hcp Ru (10-11)[1-210] symmetric tilt grain boundary containing P, substituted for Ru where the boundary is most open, one solute atom per 0.66 nm² of grain boundary / DFT-r2SCAN (remark: this method missed its lab check) / segregation energy from a substitutional site in bulk Ru (negative if bound): 0.11 eV